DFT results

| crystal | symmetry | functional | bulk modulus [GPa] |
|---|---|---|---|
| PaVO5 | Pma2 | r²SCAN+U | 162 |
| tetragonal Ag2 Al1 In1 Te4 | I-4 | r²SCAN | 44 |